| crystal | case | method | remark | transition level above valence band of 4H-SiC (+2/+1) [eV] | transition level above valence band of 4H-SiC (+1/0) [eV] |
|---|---|---|---|---|---|
| V_Si near the interface of SiO2 on the polar faces of 4H-SiC, model 3 | SiO2/4H-SiC(0001) (Si-face), interface 1, depth 0.6 Å in the 4H-SiC, coordinated by 3 C + 1 O | r²SCAN | one site in one model; the defect moves or rebonds away from this site; includes a wider rearrangement of the stack; its rebonding leaves an atom further out short of a bond; a broken-symmetry spin state; the same calculation in HSE06 missed its lab check | 0.64 | 1.59 |